Simulation summary

the gas-phase reaction ZnMe(tBu) → ZnHMe + Me2C=CH2 was studied in transition-state theory on PBE0-D3(BJ) (remark: not checked against measurements), where its log10 of the high-pressure rate constant in s⁻¹ (200 °C) equals -7.4, its log10 of the high-pressure rate constant in s⁻¹ (300 °C) equals -3.6 and its log10 of the high-pressure rate constant in s⁻¹ (400 °C) equals -1.0.

Within transition-state theory on CCSD(T)//PBE0-D3(BJ), the gas-phase reaction BH2(OEt) → BH + EtOH (remark: not checked against measurements; the saddle lies below the separated products) is found to have a log10 of the high-pressure rate constant in s⁻¹ (200 °C) of -36.9, a log10 of the high-pressure rate constant in s⁻¹ (300 °C) of -28.0 and a log10 of the high-pressure rate constant in s⁻¹ (400 °C) of -21.8.

Within transition-state theory on CCSD(T)//PBE0-D3(BJ), the gas-phase reaction SeEt2 → SeHEt + C2H4 (remark: not checked against measurements) is found to have a log10 of the high-pressure rate constant in s⁻¹ (200 °C) of -14.1, a log10 of the high-pressure rate constant in s⁻¹ (300 °C) of -9.2 and a log10 of the high-pressure rate constant in s⁻¹ (400 °C) of -5.7.

the gas-phase reaction BiH2(OMe) → BiH + MeOH was studied in transition-state theory on PBE0-D3(BJ) (remark: not checked against measurements; the products need a change of spin), where its log10 of the high-pressure rate constant in s⁻¹ (200 °C) equals -2.9, its log10 of the high-pressure rate constant in s⁻¹ (300 °C) equals 0.0 and its log10 of the high-pressure rate constant in s⁻¹ (400 °C) equals 2.0.

Within transition-state theory on CCSD(T)//PBE0-D3(BJ), the gas-phase reaction ZnCl(NEtMe) → ZnCl(NHMe) + C2H4 (remark: not checked against measurements) is found to have a log10 of the high-pressure rate constant in s⁻¹ (200 °C) of -17.0, a log10 of the high-pressure rate constant in s⁻¹ (300 °C) of -11.7 and a log10 of the high-pressure rate constant in s⁻¹ (400 °C) of -8.0.

Within transition-state theory on r2SCAN-D4//PBE0-D3(BJ), the gas-phase reaction InCl2(NHEt) → InHCl2 + HN=CHMe (remark: not checked against measurements) is found to have a log10 of the high-pressure rate constant in s⁻¹ (200 °C) of -2.1, a log10 of the high-pressure rate constant in s⁻¹ (300 °C) of 0.6 and a log10 of the high-pressure rate constant in s⁻¹ (400 °C) of 2.5.

the gas-phase reaction HfCl3(NEtMe) → HfHCl3 + MeN=CHMe was studied in transition-state theory on ωB97M(2)//PBE0-D3(BJ) (remark: not checked against measurements; the saddle lies below the separated products), where its log10 of the high-pressure rate constant in s⁻¹ (200 °C) equals -6.9, its log10 of the high-pressure rate constant in s⁻¹ (300 °C) equals -3.3 and its log10 of the high-pressure rate constant in s⁻¹ (400 °C) equals -0.9.

the gas-phase reaction Ba(NEt2)2 → BaH(NEt2) + EtN=CHMe was studied in transition-state theory on r2SCAN-D4//PBE0-D3(BJ) (remark: not checked against measurements; the saddle lies below the separated products), where its log10 of the high-pressure rate constant in s⁻¹ (200 °C) equals 2.2, its log10 of the high-pressure rate constant in s⁻¹ (300 °C) equals 4.7 and its log10 of the high-pressure rate constant in s⁻¹ (400 °C) equals 6.0.

the gas-phase reaction Si(NHEt)(NMe2)3 → SiH(NMe2)3 + HN=CHMe was studied in transition-state theory on ωB97M-V//PBE0-D3(BJ) (remark: not checked against measurements), where its log10 of the high-pressure rate constant in s⁻¹ (200 °C) equals -23.0, its log10 of the high-pressure rate constant in s⁻¹ (300 °C) equals -16.7 and its log10 of the high-pressure rate constant in s⁻¹ (400 °C) equals -12.3.

Within transition-state theory on PBE0-D3(BJ), the gas-phase reaction GeCl3(OEt) → GeHCl3 + MeCHO (remark: not checked against measurements) is found to have a log10 of the high-pressure rate constant in s⁻¹ (200 °C) of -15.8, a log10 of the high-pressure rate constant in s⁻¹ (300 °C) of -10.6 and a log10 of the high-pressure rate constant in s⁻¹ (400 °C) of -6.9.

the gas-phase reaction InCl2(NHEt) → InCl2(NH2) + C2H4 was studied in transition-state theory on ωB97M-V (remark: not checked against measurements), where its log10 of the high-pressure rate constant in s⁻¹ (200 °C) equals -18.0, its log10 of the high-pressure rate constant in s⁻¹ (300 °C) equals -12.5 and its log10 of the high-pressure rate constant in s⁻¹ (400 °C) equals -8.7.

Within transition-state theory on PBE0-D3(BJ), the gas-phase reaction SiMe3Et → SiHMe3 + C2H4 (remark: not checked against measurements) is found to have a log10 of the high-pressure rate constant in s⁻¹ (200 °C) of -28.3, a log10 of the high-pressure rate constant in s⁻¹ (300 °C) of -21.1 and a log10 of the high-pressure rate constant in s⁻¹ (400 °C) of -16.0.

the gas-phase reaction Mo(OEt)5 → MoH(OEt)4 + MeCHO was studied in transition-state theory on ωB97M(2)//PBE0-D3(BJ) (remark: not checked against measurements; the saddle lies below the separated products), where its log10 of the high-pressure rate constant in s⁻¹ (200 °C) equals -6.6, its log10 of the high-pressure rate constant in s⁻¹ (300 °C) equals -3.1 and its log10 of the high-pressure rate constant in s⁻¹ (400 °C) equals -0.6.

Within transition-state theory on CCSD(T)//PBE0-D3(BJ), the gas-phase reaction ZnH(OSiMe3) → Zn + SiMe3(OH) (remark: not checked against measurements) is found to have a log10 of the high-pressure rate constant in s⁻¹ (200 °C) of -17.1, a log10 of the high-pressure rate constant in s⁻¹ (300 °C) of -11.7 and a log10 of the high-pressure rate constant in s⁻¹ (400 °C) of -8.0.

Within transition-state theory on r2SCAN-D4//PBE0-D3(BJ), the gas-phase reaction Hf(tBu)(OMe)3 → HfH(OMe)3 + Me2C=CH2 (remark: not checked against measurements) is found to have a log10 of the high-pressure rate constant in s⁻¹ (200 °C) of -2.4, a log10 of the high-pressure rate constant in s⁻¹ (300 °C) of 0.4 and a log10 of the high-pressure rate constant in s⁻¹ (400 °C) of 2.3.

the gas-phase reaction ZnH(OH) → Zn + H2O was studied in transition-state theory on r2SCAN-D4//PBE0-D3(BJ) (remark: not checked against measurements; the program warned about an electronic state), where its log10 of the high-pressure rate constant in s⁻¹ (200 °C) equals -15.2, its log10 of the high-pressure rate constant in s⁻¹ (300 °C) equals -10.0 and its log10 of the high-pressure rate constant in s⁻¹ (400 °C) equals -6.4.